Computed values

orthorhombic TiMnV4Mo2 in Pmmm, 1 + 1 superlattice; r2SCAN; average distance from Mn to its 14 nearest neighbors 2.749 Å